Calculated properties

GGA-PBE gives AlGa2In2P5 (No. 160) a ΔEf of -0.4 eV/atom.
GGA-PBE gives SnSi3O8 (No. 5) a ΔEf of -2.2 eV/atom.
GGA-PBEsol predicts that MoTa3S6 (No. 146) has a ΔEf of -0.9 eV/atom.
PET-MAD-S 1.6+D3(BJ) (machine-learned potential) gives Al5GaSb6 (No. 6) a ΔEf of -0.2 eV/atom.
revPBE predicts that Nb3HfO8 (No. 12) (remark: doubtful: it includes the strain energy of another functional's geometry) has a ΔEf of -2.5 eV/atom.
LAK gives HfMoSi (Ima2) (remark: doubtful: it includes the strain energy of another functional's geometry) a ΔEf of -0.5 eV/atom.
GGA-PBEsol predicts that MnCdTe2 (No. 122) (remark: not the ground state) has a ΔEf of -0.1 eV/atom.
r²SCAN gives PbBiBa2O6 (No. 12) a ΔEf of -2.0 eV/atom.